{"formula": "ReWS4", "sg": "R3m", "xc": "r2SCAN+D3(BJ)", "remark": "doubtful: it includes the strain energy of another functional's geometry", "formation energy [eV/atom]": -0.67}